Calculated properties

Within N12, Cs3Rb2AuSb2 (space group R-3m) (remark: doubtful: it includes the strain energy of another functional's geometry) is found to have a formation enthalpy of -0.31 eV atom⁻¹.
VNi2 (space group Cmcm) was studied in r2SCAN+rVV10, where its formation enthalpy equals -0.22 eV atom⁻¹.
Within LDA, Mo$_{4}$AlGeC$_{2}$ (space group P$\bar{6}$m2) is found to have a formation enthalpy of -0.19 eV atom⁻¹.
Within AM05, LaRu2GeSi (space group I4mm) is found to have a formation enthalpy of -0.78 eV atom⁻¹.